Relaxed structures from a DFT study of a vacancy of Pt beside an adatom of H in free-standing monolayer 1T-PtSe2

They can include metastable forms and reference structures, such as a clean host or a free molecule. Learned potentials proposed many of the starting structures, and made any amorphous part.

A slab (HPt24Se50, charge +2, net moment 1 μB), relaxed in r2SCAN+rVV10:
75
Lattice="18.4222 0 0 -9.2111 15.9541 0 0 0 19" pbc="T T F"
Se 16.241 1.26 7.58
H 17.52 0.522 7.654
Se 12.866 1.017 8.115
Se 0.14 4.341 8.084
Se 14.763 4.304 8.115
Se 5.522 13.663 8.084
Se 11.059 4.251 8.223
Se 5.556 7.428 8.248
Se -1.837 7.486 8.222
Se 1.865 7.49 8.243
Se 3.658 10.594 8.243
Se 1.81 13.802 8.222
Se 9.181 1.027 8.283
Se 7.382 4.222 8.273
Se 3.767 4.305 8.26
Se 9.246 7.451 8.273
Se 12.912 7.49 8.283
Se 7.366 10.54 8.26
Se -3.729 10.697 8.335
Se -0.031 10.654 8.278
Se -1.917 13.835 8.335
Se 5.395 1.046 8.399
Se 11.003 10.759 8.399
Se -5.643 13.894 8.489
Se 1.592 1.037 8.664
Se 9.109 14.058 8.664
Pt -1.757 3.133 9.232
Pt 5.62 15.91 9.232
Pt 12.945 3.162 9.444
Pt -3.654 6.36 9.531
Pt 0.02 6.402 9.516
Pt 3.677 12.736 9.516
Pt 1.876 15.939 9.531
Pt 5.542 3.215 9.645
Pt 9.24 3.171 9.581
Pt 1.926 3.327 9.563
Pt 3.711 6.419 9.583
Pt 7.397 6.366 9.581
Pt 11.085 6.367 9.581
Pt 5.508 9.531 9.583
Pt 9.198 9.547 9.645
Pt -1.866 9.585 9.599
Pt 1.822 9.584 9.595
Pt 7.293 12.623 9.563
Pt -0.022 12.778 9.598
Pt 7.34 0.011 9.651
Pt 12.872 9.593 9.651
Pt -3.733 12.792 9.709
Pt 3.589 0.035 9.864
Pt 10.976 12.829 9.864
Se 0.109 1.859 10.41
Se 7.655 14.93 10.41
Se 14.877 2.047 10.611
Se -1.776 5.156 10.742
Se 3.858 14.914 10.742
Se 11.143 2.118 10.84
Se 12.949 5.245 10.84
Se 9.249 5.296 10.9
Se 1.85 5.393 10.891
Se 5.556 5.353 10.927
Se -3.689 8.462 10.907
Se -0.026 8.493 10.902
Se 3.664 8.521 10.925
Se 7.353 8.467 10.927
Se 1.843 11.731 10.902
Se 5.466 11.656 10.891
Se 0.038 14.918 10.907
Se 7.4 2.148 10.954
Se 3.682 2.27 11.043
Se 11.051 8.471 10.954
Se 9.086 11.631 11.043
Se -5.561 11.685 11.038
Se -1.852 11.706 10.953
Se -3.689 14.928 11.038
Se -7.065 14.715 11.42

A slab (HPt24Se50, charge +2, net moment 3 μB), relaxed in r2SCAN+rVV10:
75
Lattice="18.4222 0 0 -9.2111 15.9541 0 0 0 19" pbc="T T F"
Se 16.264 1.135 7.748
Se 12.878 1.055 7.988
Se 0.078 4.283 7.976
Se 11.045 4.251 8.049
Se 14.759 4.253 8.008
Se 5.544 13.777 8.033
Se 9.151 1.05 8.072
Se 7.341 4.241 8.087
Se 3.706 4.285 8.093
Se -1.829 7.455 8.064
Se 1.859 7.479 8.069
Se 5.543 7.469 8.082
Se 9.229 7.463 8.092
Se 12.919 7.453 8.096
Se -0.013 10.647 8.099
Se 3.685 10.639 8.084
Se 7.399 10.648 8.118
Se -3.695 10.668 8.148
Se -1.901 13.826 8.127
Se 1.822 13.815 8.058
Se 5.338 1.034 8.212
Se 11.058 10.678 8.174
Se 9.273 13.673 8.175
Se -5.59 13.866 8.277
Se 1.469 0.951 8.555
Pt 16.623 3.099 9.2
Pt 12.913 3.179 9.328
Pt 5.532 15.938 9.309
Pt 7.313 0.011 9.435
Pt 11.039 0.003 9.358
Pt 9.202 3.185 9.391
Pt 1.885 3.284 9.417
Pt -3.653 6.344 9.377
Pt 0.021 6.382 9.365
Pt 3.702 6.417 9.407
Pt 7.378 6.385 9.402
Pt 11.068 6.369 9.399
Pt -1.843 9.566 9.425
Pt 1.841 9.587 9.415
Pt 5.535 9.587 9.418
Pt -0.017 12.776 9.416
Pt 3.68 12.768 9.388
Pt 5.505 3.207 9.455
Pt -5.515 9.554 9.459
Pt 9.216 9.567 9.457
Pt -3.7 12.77 9.512
Pt 7.375 12.775 9.457
Pt 11.043 12.735 9.603
Pt 3.562 0 9.682
Se 0.074 1.822 10.349
Se 14.79 2.115 10.616
Se -1.781 5.189 10.635
Se 11.077 2.131 10.675
Se 5.543 5.348 10.743
Se 9.222 5.308 10.717
Se 12.92 5.276 10.692
Se 1.856 5.37 10.726
Se -3.666 8.45 10.738
Se 0.004 8.488 10.728
Se 3.691 8.532 10.737
Se 7.368 8.497 10.746
Se 1.84 11.725 10.731
Se 5.499 11.712 10.748
Se -0.009 14.926 10.707
Se 3.688 14.909 10.686
Se 7.365 2.145 10.75
Se 11.06 8.47 10.764
Se -1.83 11.691 10.77
Se 7.158 14.835 10.784
Se -3.684 14.92 10.827
Se 3.659 2.234 10.865
Se -5.501 11.63 10.858
Se 9.159 11.656 10.858
H -8.421 15.292 11.063
Se -7.116 14.623 11.252

A slab (HPt24Se50, net moment 1 μB), relaxed in r2SCAN+rVV10:
75
Lattice="18.4222 0 0 -9.2111 15.9541 0 0 0 19" pbc="T T F"
Se 16.337 1.06 7.485
Se 12.886 1.024 7.719
Se 14.793 4.209 7.736
Se 0.081 4.259 7.696
Se 5.509 13.77 7.733
Se 5.39 1.068 7.847
Se 9.173 1.06 7.754
Se 7.368 4.247 7.778
Se 11.065 4.237 7.757
Se 3.727 4.289 7.78
Se -1.836 7.431 7.753
Se 9.237 7.447 7.779
Se 12.923 7.418 7.774
Se 1.861 7.462 7.751
Se 5.556 7.458 7.763
Se -0.02 10.636 7.762
Se 3.678 10.626 7.762
Se 7.381 10.638 7.788
Se -3.711 10.654 7.804
Se 11.053 10.663 7.818
Se 9.223 13.662 7.757
Se -1.904 13.831 7.79
Se 1.809 13.813 7.75
Se -5.607 13.885 7.908
Se 1.494 0.977 8.226
Pt -1.761 3.064 8.935
Pt 12.927 3.158 9.042
Pt 5.504 15.915 9.019
Pt 7.315 0.004 9.106
Pt 5.527 3.21 9.136
Pt 9.216 3.18 9.089
Pt 1.911 3.276 9.114
Pt -3.648 6.326 9.075
Pt 0.021 6.371 9.055
Pt 3.709 6.415 9.092
Pt 7.388 6.384 9.094
Pt 11.076 6.361 9.094
Pt -1.854 9.561 9.086
Pt 1.831 9.576 9.086
Pt 5.53 9.576 9.094
Pt 9.216 9.568 9.119
Pt 12.897 9.555 9.118
Pt 7.352 12.738 9.104
Pt -0.034 12.763 9.085
Pt 3.659 12.751 9.076
Pt 1.82 15.945 9.062
Pt -3.726 12.773 9.15
Pt 11.013 12.785 9.22
Pt 3.577 0.009 9.308
Se 0.145 1.803 10.054
Se 14.808 2.083 10.316
Se -1.77 5.195 10.35
Se 7.374 2.129 10.43
Se 11.078 2.115 10.381
Se 9.228 5.306 10.417
Se 12.929 5.268 10.39
Se 1.865 5.378 10.418
Se 5.548 5.351 10.433
Se -3.666 8.459 10.419
Se -0.009 8.491 10.399
Se 3.679 8.531 10.419
Se 7.369 8.504 10.426
Se 11.061 8.482 10.429
Se -1.86 11.687 10.422
Se 1.812 11.703 10.408
Se 5.49 11.696 10.425
Se -0.03 14.897 10.399
Se 3.665 14.881 10.393
Se 7.341 14.879 10.39
Se 3.694 2.212 10.528
Se -5.531 11.656 10.488
Se 9.165 11.678 10.477
Se -3.704 14.908 10.468
Se -7.112 14.647 10.81
H 6.486 14.432 11.515

A slab (HPt24Se50, net moment 1 μB), relaxed in r2SCAN+rVV10:
75
Lattice="18.4222 0 0 -9.2111 15.9541 0 0 0 19" pbc="T T F"
Se 2.181 1.203 7.269
Se 5.566 1.042 7.625
Se -0.087 4.308 7.608
Se 3.655 4.256 7.641
Se -5.533 13.755 7.647
Se 9.279 1.061 7.723
Se 11.071 4.243 7.744
Se 7.381 4.254 7.7
Se 14.691 4.303 7.732
Se -1.862 7.484 7.699
Se 1.846 7.465 7.691
Se 5.524 7.461 7.734
Se 9.194 7.457 7.745
Se 12.874 7.455 7.719
Se -3.677 10.628 7.706
Se 11.041 10.601 7.743
Se 0.025 10.655 7.714
Se -1.804 13.831 7.687
Se 3.723 10.682 7.78
Se 7.396 10.723 7.844
Se 1.918 13.844 7.764
Se 13.078 1.055 7.853
Se 5.626 13.88 7.93
Se 9.211 13.899 7.973
Se 16.932 1.008 8.151
Pt 1.78 3.117 8.812
Pt -5.554 15.939 8.862
Pt 7.381 0.004 9.001
Pt 5.5 3.172 8.954
Pt 9.212 3.188 9.047
Pt -1.89 3.304 9.046
Pt 3.66 6.349 9.007
Pt -3.698 6.426 9.047
Pt -0.012 6.401 8.99
Pt -1.827 9.595 9.036
Pt 1.859 9.58 9.043
Pt -3.667 12.767 8.999
Pt 0.03 12.781 9.038
Pt 11.11 0.016 9.084
Pt 12.91 3.217 9.107
Pt 7.355 6.369 9.051
Pt 11.045 6.385 9.054
Pt -5.517 9.574 9.05
Pt 5.535 9.569 9.097
Pt 9.218 9.563 9.105
Pt -7.331 12.722 9.063
Pt 3.724 12.784 9.145
Pt 14.858 0.026 9.311
Pt 7.408 12.765 9.28
Se -0.086 1.842 9.934
Se 3.601 2.089 10.182
Se -7.403 14.932 10.16
Se 7.329 2.125 10.315
Se 1.785 5.222 10.274
Se 5.489 5.272 10.325
Se 0.017 8.51 10.349
Se -1.822 11.73 10.348
Se -3.717 14.907 10.29
Se 11.051 2.144 10.405
Se 9.196 5.31 10.375
Se -1.842 5.397 10.361
Se 12.887 5.358 10.391
Se -3.664 8.541 10.374
Se 3.672 8.475 10.374
Se 7.362 8.476 10.413
Se 11.071 8.498 10.389
Se -5.466 11.699 10.366
Se 1.845 11.7 10.393
Se 0.026 14.908 10.362
Se 14.766 2.248 10.498
Se 5.516 11.645 10.497
Se 9.302 11.658 10.482
Se 3.703 14.927 10.461
Se 7.283 14.769 10.803
H 6.272 14.216 11.731

A slab (HPt24Se50, net moment 3 μB), relaxed in r2SCAN+rVV10:
75
Lattice="18.4222 0 0 -9.2111 15.9541 0 0 0 19" pbc="T T F"
Se 2.016 1.099 7.508
Se 5.525 1.061 7.609
Se 9.237 1.072 7.626
Se -0.021 4.239 7.604
Se 14.736 4.248 7.65
Se 3.686 4.251 7.607
Se 7.376 4.26 7.635
Se -1.85 7.446 7.631
Se 1.845 7.444 7.621
Se 5.532 7.456 7.645
Se 12.889 7.451 7.644
Se -3.694 10.642 7.645
Se 0.003 10.637 7.632
Se 9.213 13.721 7.649
Se -1.844 13.825 7.63
Se 12.968 1.048 7.691
Se 11.068 4.254 7.654
Se 9.211 7.467 7.662
Se 3.695 10.647 7.657
Se 7.379 10.681 7.692
Se 11.039 10.665 7.672
Se -5.552 13.822 7.65
Se 1.861 13.827 7.652
Se 5.549 13.84 7.707
Se 16.623 1.024 7.753
Pt 7.371 0.002 8.942
Pt 1.83 3.143 8.897
Pt 5.52 3.185 8.94
Pt -0.001 6.37 8.935
Pt 3.678 6.368 8.947
Pt 11.067 0.004 8.971
Pt -1.838 3.189 8.97
Pt 9.215 3.192 8.963
Pt 12.907 3.191 8.988
Pt -3.683 6.383 8.966
Pt 7.368 6.383 8.97
Pt 11.055 6.387 8.976
Pt -5.531 9.585 8.976
Pt -1.843 9.573 8.956
Pt 1.843 9.568 8.957
Pt 5.53 9.575 8.984
Pt 9.213 9.588 9.001
Pt -7.384 12.812 9.022
Pt -3.691 12.771 8.964
Pt 0.001 12.765 8.957
Pt 3.689 12.765 8.997
Pt 7.381 12.774 9.043
Pt -5.554 15.951 8.957
Pt 5.56 15.951 9.063
Se 0.015 2.051 10.174
Se 1.828 5.278 10.248
Se 3.668 2.128 10.26
Se 7.363 2.124 10.268
Se 11.051 2.128 10.298
Se 14.754 2.155 10.339
Se -1.829 5.322 10.283
Se 5.518 5.305 10.273
Se 9.208 5.316 10.295
Se 12.898 5.324 10.295
Se -3.68 8.514 10.289
Se 0.001 8.495 10.268
Se 3.677 8.493 10.285
Se 7.366 8.503 10.31
Se 11.057 8.513 10.304
Se -5.515 11.704 10.311
Se -1.841 11.704 10.278
Se 1.832 11.692 10.292
Se 5.517 11.685 10.335
Se -3.674 14.903 10.279
Se 0 14.896 10.276
Se 3.67 14.892 10.331
Se 9.224 11.707 10.357
Se -7.103 14.788 10.471
Se 7.32 14.841 10.476
H 6.397 14.281 11.492

A slab (HPt24Se50, net moment 1 μB), relaxed in r2SCAN+rVV10:
75
Lattice="18.4222 0 0 -9.2111 15.9541 0 0 0 19" pbc="T T F"
Se 16.284 1.154 7.698
H 17.485 0.323 7.969
Se 12.821 1.062 8.086
Se 0.122 4.301 8.081
Se 14.768 4.267 8.116
Se 5.525 13.738 8.099
Se 9.169 1.07 8.219
Se 3.755 4.309 8.228
Se 7.376 4.254 8.242
Se 11.049 4.264 8.198
Se 12.92 7.444 8.225
Se -1.832 7.465 8.177
Se 1.871 7.485 8.195
Se 5.563 7.456 8.213
Se 9.244 7.454 8.239
Se 3.678 10.627 8.197
Se 7.393 10.593 8.216
Se -0.018 10.657 8.212
Se 1.803 13.829 8.178
Se 5.416 1.079 8.316
Se -3.709 10.681 8.271
Se 11.051 10.681 8.29
Se -1.903 13.849 8.266
Se -5.6 13.894 8.4
Se 9.224 13.855 8.383
Se 1.571 1.019 8.646
Pt -1.757 3.1 9.261
Pt 5.538 15.932 9.3
Pt 12.927 3.179 9.443
Pt 11.046 0.003 9.495
Pt 9.223 3.193 9.549
Pt 1.918 3.307 9.541
Pt -3.645 6.349 9.5
Pt 0.027 6.392 9.475
Pt 3.714 6.431 9.542
Pt 11.081 6.377 9.55
Pt -1.848 9.579 9.537
Pt 1.837 9.593 9.533
Pt 5.53 9.578 9.536
Pt 7.343 12.721 9.515
Pt -0.023 12.779 9.54
Pt 3.674 12.764 9.482
Pt 7.326 0.016 9.586
Pt 5.536 3.224 9.601
Pt 7.394 6.393 9.553
Pt -5.52 9.574 9.585
Pt 9.22 9.572 9.584
Pt -3.718 12.788 9.633
Pt 11.022 12.792 9.711
Pt 3.589 0.029 9.773
Se 0.122 1.811 10.42
Se 14.834 2.077 10.648
Se 7.405 14.934 10.609
Se -1.761 5.159 10.723
Se 3.764 14.921 10.746
Se 11.108 2.129 10.812
Se 12.947 5.273 10.823
Se -0.006 8.496 10.841
Se 1.839 11.73 10.844
Se 5.488 11.708 10.841
Se 7.384 2.146 10.902
Se 9.237 5.32 10.876
Se 1.857 5.397 10.854
Se 5.548 5.369 10.892
Se -3.655 8.457 10.862
Se 3.679 8.547 10.87
Se 7.363 8.514 10.88
Se 11.072 8.492 10.899
Se -1.842 11.697 10.887
Se 9.142 11.685 10.93
Se -3.703 14.927 10.949
Se 0.007 14.91 10.86
Se 3.686 2.243 10.982
Se -5.535 11.669 10.957
Se -7.098 14.684 11.302

A slab (HPt24Se50, charge +1), relaxed in r2SCAN+rVV10:
75
Lattice="18.4222 0 0 -9.2111 15.9541 0 0 0 19" pbc="T T F"
Se 16.261 1.249 7.578
H 17.537 0.513 7.696
Se 12.868 1.023 8.104
Se 0.135 4.334 8.07
Se 14.759 4.299 8.105
Se 5.526 13.671 8.068
Se 3.765 4.303 8.242
Se 11.06 4.251 8.212
Se 5.556 7.428 8.227
Se -1.844 7.484 8.199
Se 1.862 7.488 8.217
Se 7.368 10.541 8.24
Se 3.658 10.598 8.215
Se -0.033 10.655 8.246
Se 1.808 13.81 8.197
Se 9.194 1.043 8.251
Se 7.386 4.228 8.257
Se 9.243 7.443 8.256
Se 12.906 7.47 8.251
Se -3.733 10.698 8.31
Se -1.92 13.839 8.31
Se 5.418 1.061 8.353
Se 11.002 10.731 8.351
Se -5.649 13.898 8.478
Se 1.594 1.033 8.665
Se 9.115 14.057 8.662
Pt -1.756 3.131 9.222
Pt 5.622 15.91 9.22
Pt 12.945 3.163 9.438
Pt 1.922 3.324 9.547
Pt -3.658 6.362 9.513
Pt 0.017 6.403 9.492
Pt 7.295 12.627 9.545
Pt 3.675 12.739 9.49
Pt 1.872 15.941 9.511
Pt 7.336 0.009 9.622
Pt 5.542 3.215 9.622
Pt 9.237 3.175 9.568
Pt 3.708 6.419 9.56
Pt 7.393 6.368 9.565
Pt 11.081 6.367 9.568
Pt 5.507 9.534 9.558
Pt 9.198 9.546 9.62
Pt -1.867 9.588 9.57
Pt 1.821 9.585 9.564
Pt 12.872 9.597 9.622
Pt -0.026 12.778 9.569
Pt -3.738 12.795 9.685
Pt 3.592 0.038 9.833
Pt 10.975 12.824 9.831
Se 0.108 1.86 10.41
Se 7.655 14.931 10.408
Se 14.879 2.045 10.603
Se -1.773 5.158 10.724
Se 3.858 14.911 10.723
Se 11.137 2.116 10.825
Se 12.947 5.251 10.825
Se 7.396 2.142 10.927
Se 9.241 5.301 10.89
Se 1.847 5.398 10.869
Se 5.548 5.356 10.909
Se -3.685 8.467 10.884
Se -0.026 8.497 10.872
Se 3.66 8.524 10.897
Se 7.346 8.472 10.908
Se 11.054 8.478 10.926
Se -1.853 11.706 10.923
Se 1.841 11.73 10.871
Se 5.46 11.657 10.866
Se 0.037 14.912 10.883
Se 3.686 2.264 11.013
Se 9.094 11.63 11.011
Se -5.573 11.684 10.999
Se -3.694 14.939 10.999
Se -7.05 14.706 11.422

A slab (HPt24Se50, charge +1), relaxed in r2SCAN+rVV10:
75
Lattice="18.4222 0 0 -9.2111 15.9541 0 0 0 19" pbc="T T F"
Se 12.936 1.042 7.626
Se 5.48 1.072 7.611
Se 9.206 1.06 7.597
Se 16.502 1.063 7.561
Se 0.038 4.201 7.608
Se 3.669 4.207 7.611
Se 11.069 4.249 7.598
Se 14.764 4.232 7.614
Se 7.369 4.253 7.595
Se -1.826 7.426 7.612
Se 1.842 7.434 7.591
Se 5.522 7.44 7.597
Se 9.216 7.459 7.598
Se 12.914 7.454 7.612
Se -0.005 10.632 7.598
Se 3.675 10.638 7.607
Se -3.692 10.658 7.612
Se 7.372 10.679 7.626
Se 11.048 10.668 7.614
Se -1.851 13.83 7.591
Se 1.84 13.815 7.607
Se 5.517 13.82 7.647
Se 9.173 13.756 7.56
Se -5.553 13.885 7.608
Se 0.309 0.178 8.569
Pt 7.357 0.004 8.922
Pt 11.05 0 8.92
Pt -1.818 3.153 8.934
Pt 5.531 3.192 8.939
Pt 9.217 3.192 8.918
Pt 12.907 3.184 8.932
Pt -3.672 6.369 8.933
Pt 0.017 6.355 8.931
Pt 3.683 6.367 8.922
Pt 7.374 6.383 8.918
Pt 11.061 6.385 8.921
Pt -5.531 9.587 8.933
Pt -1.851 9.566 8.917
Pt 1.835 9.561 8.922
Pt 5.526 9.567 8.92
Pt 9.212 9.583 8.932
Pt -7.388 12.801 8.935
Pt -3.698 12.789 8.932
Pt -0.013 12.76 8.922
Pt 3.706 0.013 9.004
Pt 1.866 3.201 9.003
Pt 3.668 12.752 8.951
Pt 7.351 12.764 8.993
Pt 5.52 15.935 8.993
Se 11.054 2.128 10.247
Se 9.217 5.32 10.238
Se 12.898 5.313 10.247
Se -3.689 8.505 10.249
Se -0.007 8.498 10.245
Se 3.684 8.501 10.244
Se 7.371 8.506 10.247
Se 11.051 8.511 10.247
Se -1.854 11.697 10.245
Se -0.005 14.892 10.244
Se 3.698 2.134 10.292
Se 7.378 2.132 10.25
Se 14.745 2.132 10.284
Se 0.051 2.167 10.279
Se -1.825 5.281 10.253
Se 1.857 5.326 10.252
Se 5.536 5.321 10.25
Se -5.548 11.731 10.254
Se 1.819 11.685 10.258
Se 5.509 11.669 10.276
Se 9.22 11.701 10.285
Se -7.308 14.913 10.279
Se -3.669 14.897 10.252
Se 3.65 14.888 10.276
Se 7.216 14.8 10.469
H 6.247 14.241 11.44

A slab (HPt24Se50, charge +1, net moment 2 μB), relaxed in r2SCAN+rVV10:
75
Lattice="18.4222 0 0 -9.2111 15.9541 0 0 0 19" pbc="T T F"
Se 16.248 1.161 7.754
H 17.466 0.354 7.996
Se 0.113 4.321 8.132
Se 12.817 1.04 8.178
Se 14.753 4.272 8.182
Se 5.529 13.729 8.2
Se 9.152 1.043 8.32
Se 7.364 4.237 8.319
Se 11.038 4.248 8.272
Se 3.755 4.316 8.293
Se 9.238 7.445 8.314
Se -1.833 7.467 8.259
Se 1.871 7.492 8.278
Se 5.56 7.457 8.294
Se 12.917 7.452 8.314
Se 3.678 10.627 8.295
Se 7.393 10.595 8.309
Se -0.017 10.654 8.309
Se 1.807 13.817 8.279
Se 5.387 1.053 8.415
Se -3.705 10.669 8.357
Se 11.05 10.671 8.385
Se -1.903 13.836 8.356
Se -5.596 13.862 8.459
Se 9.223 13.859 8.495
Se 1.556 1.043 8.663
Pt -1.77 3.108 9.313
Pt 5.539 15.93 9.394
Pt 12.92 3.172 9.516
Pt 9.215 3.18 9.629
Pt 1.911 3.317 9.589
Pt -3.648 6.343 9.575
Pt 0.025 6.394 9.552
Pt 3.714 6.431 9.62
Pt 7.388 6.38 9.629
Pt 11.076 6.363 9.622
Pt -1.849 9.572 9.63
Pt 1.837 9.591 9.628
Pt 5.53 9.572 9.627
Pt 7.349 12.715 9.623
Pt -0.023 12.774 9.638
Pt 3.677 12.759 9.586
Pt 1.833 15.947 9.593
Pt 7.314 0.007 9.678
Pt 5.523 3.215 9.676
Pt 9.216 9.552 9.668
Pt 12.9 9.557 9.673
Pt -3.716 12.774 9.718
Pt 3.557 0.013 9.833
Pt 11.038 12.747 9.798
Se 0.11 1.827 10.447
Se 14.835 2.087 10.721
Se 7.389 14.923 10.73
Se -1.767 5.155 10.791
Se 3.764 14.921 10.847
Se 11.105 2.128 10.898
Se 9.235 5.307 10.949
Se 12.941 5.261 10.897
Se 1.855 5.388 10.923
Se -3.659 8.445 10.948
Se -0.007 8.487 10.932
Se 1.839 11.727 10.945
Se 5.495 11.699 10.94
Se 7.371 2.143 10.989
Se 3.659 2.236 11.048
Se 5.544 5.356 10.966
Se 3.681 8.538 10.958
Se 7.364 8.495 10.963
Se 11.066 8.469 10.983
Se -1.846 11.69 10.983
Se 9.147 11.653 11.033
Se -3.727 14.915 11.035
Se -0.005 14.91 10.954
Se -5.516 11.647 11.06
Se -7.278 14.734 11.246

A slab (HPt24Se50, charge +1), relaxed in HSE06:
75
Lattice="18.4601 0 0 -9.23 15.9869 0 0 0 19" pbc="T T F"
Se 12.965 1.045 7.632
Se 5.496 1.076 7.613
Se 9.227 1.063 7.6
Se 16.546 1.057 7.579
Se 0.04 4.215 7.619
Se 3.679 4.221 7.613
Se 14.799 4.238 7.62
Se 7.385 4.264 7.596
Se 11.095 4.26 7.601
Se -1.828 7.445 7.617
Se 1.846 7.456 7.595
Se 5.534 7.459 7.6
Se 9.237 7.479 7.601
Se 12.942 7.472 7.614
Se -3.696 10.682 7.616
Se -0.003 10.656 7.604
Se 3.683 10.664 7.615
Se 7.388 10.705 7.632
Se 11.069 10.697 7.619
Se 1.846 13.845 7.615
Se 9.188 13.8 7.579
Se -5.56 13.914 7.619
Se -1.85 13.858 7.595
Se 5.528 13.849 7.659
Se 0.278 0.16 8.586
Pt 7.376 0.005 8.903
Pt 11.073 0.002 8.904
Pt -1.818 3.163 8.925
Pt 5.544 3.201 8.918
Pt 9.237 3.201 8.897
Pt 12.936 3.192 8.915
Pt -3.679 6.383 8.913
Pt 0.016 6.376 8.915
Pt 3.692 6.386 8.903
Pt 7.391 6.399 8.897
Pt 11.085 6.4 8.9
Pt -5.541 9.609 8.913
Pt -1.853 9.588 8.902
Pt 1.84 9.584 8.907
Pt 5.538 9.589 8.904
Pt 9.233 9.606 8.915
Pt -7.4 12.831 8.925
Pt -3.7 12.813 8.915
Pt -0.01 12.788 8.907
Pt 3.676 12.78 8.939
Pt 3.723 0.009 8.991
Pt 1.87 3.22 8.991
Pt 7.362 12.79 8.985
Pt 5.528 15.967 8.985
Se 7.395 2.138 10.207
Se 11.077 2.135 10.207
Se 14.776 2.139 10.249
Se -1.828 5.298 10.216
Se 1.863 5.339 10.213
Se 5.549 5.335 10.207
Se 9.237 5.333 10.194
Se 12.926 5.326 10.205
Se -3.697 8.524 10.208
Se -0.006 8.518 10.209
Se 3.693 8.52 10.205
Se 7.387 8.525 10.207
Se 11.076 8.531 10.205
Se -1.856 11.723 10.208
Se 1.822 11.71 10.223
Se 5.518 11.692 10.242
Se 9.241 11.727 10.249
Se -5.556 11.755 10.215
Se -3.675 14.93 10.213
Se -0.005 14.925 10.205
Se 3.655 14.92 10.242
Se 3.711 2.143 10.257
Se 0.062 2.193 10.26
Se -7.3 14.944 10.259
Se 7.204 14.817 10.455
H 6.233 14.257 11.421

A slab (HPt24Se50, charge +1), relaxed in HSE06:
75
Lattice="18.4601 0 0 -9.23 15.9869 0 0 0 19" pbc="T T F"
Se 16.277 1.26 7.603
H 17.55 0.521 7.682
Se 12.9 1.021 8.133
Se 0.133 4.347 8.098
Se 14.796 4.304 8.133
Se 5.531 13.699 8.098
Se 11.088 4.257 8.233
Se 5.565 7.445 8.247
Se -1.848 7.501 8.229
Se 1.863 7.505 8.243
Se 3.662 10.621 8.243
Se 1.81 13.837 8.229
Se 9.216 1.042 8.275
Se 7.404 4.239 8.272
Se 3.771 4.316 8.259
Se 9.262 7.455 8.272
Se 12.936 7.484 8.275
Se 7.378 10.563 8.258
Se -3.739 10.721 8.336
Se -0.034 10.678 8.277
Se -1.924 13.865 8.336
Se 5.437 1.069 8.365
Se 11.023 10.744 8.364
Se -5.663 13.928 8.501
Se 1.584 1.049 8.678
Se 9.114 14.092 8.677
Pt -1.76 3.14 9.231
Pt 5.63 15.941 9.231
Pt 12.972 3.168 9.442
Pt 1.928 3.335 9.546
Pt -3.666 6.376 9.518
Pt 0.017 6.418 9.5
Pt 7.306 12.65 9.545
Pt 3.68 12.764 9.499
Pt 1.875 15.974 9.518
Pt 7.35 0.01 9.62
Pt 5.555 3.225 9.614
Pt 9.257 3.182 9.564
Pt 3.715 6.434 9.56
Pt 7.408 6.381 9.561
Pt 11.103 6.379 9.564
Pt -1.873 9.609 9.578
Pt 1.823 9.606 9.572
Pt 5.516 9.553 9.559
Pt 9.215 9.563 9.614
Pt 12.896 9.616 9.62
Pt -0.028 12.805 9.578
Pt -3.748 12.822 9.686
Pt 3.607 0.04 9.824
Pt 10.999 12.843 9.823
Se 0.126 1.866 10.405
Se 7.677 14.945 10.404
Se 14.91 2.049 10.589
Se -1.778 5.171 10.711
Se 3.864 14.941 10.711
Se 11.159 2.123 10.805
Se 12.971 5.262 10.805
Se 7.41 2.151 10.9
Se 9.258 5.313 10.864
Se 1.853 5.411 10.851
Se 5.559 5.369 10.884
Se -3.698 8.486 10.866
Se -0.027 8.516 10.859
Se 3.668 8.541 10.879
Se 7.36 8.489 10.884
Se 11.072 8.495 10.9
Se -1.862 11.733 10.908
Se 5.471 11.677 10.851
Se 1.842 11.753 10.859
Se 0.032 14.946 10.866
Se 3.697 2.271 10.984
Se -5.593 11.712 10.974
Se 9.112 11.65 10.984
Se -3.709 14.974 10.974
Se -7.059 14.734 11.397

A slab (HPt24Se50, net moment 1 μB), relaxed in HSE06:
75
Lattice="18.4601 0 0 -9.23 15.9869 0 0 0 19" pbc="T T F"
Se 16.365 1.07 7.503
Se 12.915 1.03 7.733
Se 0.084 4.273 7.718
Se 5.519 13.802 7.747
Se 9.195 1.065 7.764
Se 11.093 4.248 7.769
Se 14.832 4.216 7.754
Se 3.737 4.302 7.793
Se 7.386 4.26 7.788
Se -1.835 7.449 7.769
Se 12.954 7.435 7.786
Se 1.868 7.48 7.767
Se 5.569 7.476 7.777
Se 9.259 7.463 7.789
Se 3.688 10.649 7.776
Se -3.713 10.679 7.816
Se -0.016 10.66 7.776
Se 7.398 10.658 7.799
Se 11.076 10.679 7.823
Se 9.248 13.65 7.751
Se 1.816 13.844 7.764
Se -1.904 13.861 7.801
Se 5.41 1.078 7.854
Se -5.611 13.918 7.92
Se 1.499 0.997 8.237
Pt -1.766 3.08 8.938
Pt 12.956 3.168 9.034
Pt 5.508 15.949 9.017
Pt 7.334 0.008 9.092
Pt 5.543 3.221 9.125
Pt 9.238 3.191 9.076
Pt 1.92 3.288 9.112
Pt -3.652 6.342 9.069
Pt 0.025 6.39 9.053
Pt 3.719 6.431 9.085
Pt 7.406 6.4 9.084
Pt 11.102 6.376 9.083
Pt -1.855 9.584 9.08
Pt 1.837 9.598 9.08
Pt 5.543 9.598 9.087
Pt 9.237 9.588 9.107
Pt 12.927 9.578 9.108
Pt -3.728 12.802 9.14
Pt -0.031 12.792 9.076
Pt 3.668 12.779 9.069
Pt 7.368 12.762 9.094
Pt 1.825 15.981 9.052
Pt 11.045 12.803 9.204
Pt 3.599 0.011 9.296
Se 0.158 1.814 10.04
Se 11.102 2.123 10.348
Se 14.839 2.089 10.288
Se -1.773 5.219 10.329
Se 7.393 2.137 10.395
Se 9.25 5.32 10.384
Se 12.957 5.282 10.36
Se 1.874 5.393 10.394
Se 5.563 5.366 10.403
Se -3.673 8.481 10.388
Se -0.006 8.514 10.372
Se 7.387 8.523 10.395
Se 11.086 8.501 10.397
Se 3.689 8.552 10.391
Se -1.861 11.714 10.391
Se 1.817 11.73 10.378
Se 5.502 11.723 10.396
Se 9.188 11.702 10.443
Se -3.709 14.942 10.436
Se -0.031 14.931 10.367
Se 3.664 14.91 10.368
Se 7.335 14.903 10.371
Se 3.71 2.221 10.498
Se -5.539 11.686 10.455
Se -7.092 14.662 10.789
H 6.491 14.45 11.497
